DFT results

| formula | space group | functional | result |
|---|---|---|---|
| C5H4O2N4 | P-1, #2 | r2SCAN+rVV10 | conduction-band density-of-states effective mass 6.2 m_e; conduction band effective density of states N_c at 300 K 3.9e+20 cm^-3; CB1–CB2 separation 0.07 eV; hole effective mass 5.0 m_e; hole density-of-states effective mass 4.8 m_e; N_V (300 K) 2.6e+20 cm^-3 |
| Na3Tl3CaBr8 | R-3m | r2SCAN+rVV10 | conduction-band density-of-states effective mass 0.56 m_e; conduction band effective density of states N_c at 300 K 1.1e+19 cm^-3; CB1–CB2 separation 0.61 eV; hole effective mass 0.85 m_e; hole density-of-states effective mass 1.2 m_e; N_V (300 K) 3.2e+19 cm^-3 |
| Sr2ScOsO6 double perovskite | - | r2SCAN | conduction-band density-of-states effective mass 1.8 m_e; conduction band effective density of states N_c at 300 K 5.8e+19 cm^-3; energy offset of the next same-spin conduction band 0.62 eV; hole effective mass 2.1 m_e; hole density-of-states effective mass 3.7 m_e; N_V (300 K) 1.8e+20 cm^-3 |
| Ag3SeF | P21/c, #14 | r2SCAN | conduction-band density-of-states effective mass 0.19 m_e; conduction band effective density of states N_c at 300 K 2.1e+18 cm^-3; CB1–CB2 separation 1.28 eV; hole effective mass 1.4 m_e; hole density-of-states effective mass 3.6 m_e; N_V (300 K) 1.7e+20 cm^-3 |
| ordered Mg0.5Hg0.5Se | P3m1, #156 | r2SCAN+rVV10 | conduction-band density-of-states effective mass 0.087 m_e; conduction band effective density of states N_c at 300 K 6.5e+17 cm^-3; CB1–CB2 separation 3.81 eV; hole effective mass 1.6 m_e; hole density-of-states effective mass 3.8 m_e; N_V (300 K) 1.9e+20 cm^-3 |
| Na4U3NpN8 | R-3m, #166 | r2SCAN | conduction-band density-of-states effective mass 11 m_e; conduction band effective density of states N_c at 300 K 9.1e+20 cm^-3; energy offset of the next same-spin conduction band 0.19 eV; energy separation to the opposite-spin conduction band minimum 0.16 eV; hole effective mass 8.0 m_e; hole density-of-states effective mass 6.3 m_e |
| Ca11Fe2N10 | Cm, #8 | r2SCAN | conduction-band density-of-states effective mass 2.5 m_e; conduction band effective density of states N_c at 300 K 1e+20 cm^-3; energy offset of the next same-spin conduction band 0.17 eV; energy separation to the opposite-spin conduction band minimum 0.05 eV; hole effective mass 2.8 m_e; hole density-of-states effective mass 2.1 m_e |
| TlCeIn2I6 | R3, #146 | r2SCAN+U | conduction-band density-of-states effective mass 22 m_e; conduction band effective density of states N_c at 300 K 2.5e+21 cm^-3; energy offset of the next same-spin conduction band 0.00 eV; energy separation to the opposite-spin conduction band minimum 0.89 eV; hole effective mass 1.2 m_e; hole density-of-states effective mass 1.1 m_e |
| MnTiF6 | R-3, #148 | r2SCAN+U | conduction-band density-of-states effective mass 33 m_e; conduction band effective density of states N_c at 300 K 4.8e+21 cm^-3; energy offset of the next same-spin conduction band 0.00 eV; hole effective mass 14 m_e; hole density-of-states effective mass 18 m_e; N_V (300 K) 2e+21 cm^-3 |
| La3AcO4Cl4 | Pmm2 | r2SCAN | conduction-band density-of-states effective mass 0.79 m_e; conduction band effective density of states N_c at 300 K 1.8e+19 cm^-3; CB1–CB2 separation 0.67 eV; hole effective mass 2.6 m_e; hole density-of-states effective mass 7.1 m_e; N_V (300 K) 4.8e+20 cm^-3 |
| FeGaCl5 | C2/c | r2SCAN+U+rVV10 | conduction-band density-of-states effective mass 6.6 m_e; conduction band effective density of states N_c at 300 K 4.3e+20 cm^-3; energy offset of the next same-spin conduction band 0.08 eV; hole effective mass 17 m_e; hole density-of-states effective mass 16 m_e; N_V (300 K) 1.6e+21 cm^-3 |
| Rb3CaMg2Br9 | P-3m1, #164 | r2SCAN+rVV10 | conduction-band density-of-states effective mass 0.33 m_e; conduction band effective density of states N_c at 300 K 4.8e+18 cm^-3; CB1–CB2 separation 0.70 eV; hole effective mass 1.6 m_e; hole density-of-states effective mass 6.2 m_e; N_V (300 K) 3.9e+20 cm^-3 |